Computed values

Crystal & Symmetry & System & Theory & Remark & Result \\
\hline
HfNb$_3$Al$_2$C$_2$ & P3m1 & (10$\bar{1}$1)-oriented surface & DFT-r2SCAN & - & surface energy 2.30 J/m2 \\
TmFe2B2 & I4/mmm & - & DFT-r2SCAN & - & formation energy per atom -0.41 eV atom⁻¹ \\
Li$_9$V$_5$Si$_2$O$_{16}$ & P$\bar{1}$ & - & r²SCAN+U & - & K$_0$ 129 GPa \\
Sr2Au3In6 & P-62m & - & DFT-r2SCAN & - & crystallographic density D$_x$ 8.46 g/cc; signed distance to the hull of all other phases (positive above) 15 meV atom⁻¹; atomization energy per atom 3.12 eV atom⁻¹; electronic DOS g(E$_F$) 0.33 per eV per atom \\
Tm$_2$Pd$_3$In & P$\bar{3}$m1 & (11$\bar{2}$0)-oriented surface & DFT-r2SCAN & on (11−20), S next to Tm, H to Pd and Tm & kinetic barrier to dissociation of surface-bound H$_2$S with the r2SCAN meta-GGA 0.06 eV; E$_{TS}$(H$_2$S dissociation, r²SCAN) -0.721 eV \\
Cu$_2$ZnSiTeS$_3$ & Cm & - & DFT-r2SCAN & - & shear modulus 34 GPa; Young's modulus of elasticity 90 GPa \\
La$_5$Zn$_2$O$_2$ & Ima2 & (110)-oriented surface & r²SCAN+rVV10 & - & surface energy 1.02 J/m2 \\
SiP$_2$O$_7$ & P6$_3$/m & - & DFT-HSE06 & - & calculated bandgap 8.22 eV \\
Fe6AlGe & P4/mmm & elements: metals & DFT-r2SCAN & - & formation energy of the most stable exchange antisite pair -0.06 eV \\
tetragonal PrPd2As2 & I4/mmm, No. 139 & - & DFT-r2SCAN & - & average volume per atom 19.3 A^3/atom \\
ScSn$_7$O$_{16}$ & Immm & (100)-oriented surface & DFT-r2SCAN & - & work function Φ 7.91 eV \\
monoclinic Gd$_2$MoO$_6$ & - & - & r²SCANh & the magnetic order is undecided & net magnetic moment μ 0.00 μB/atom \\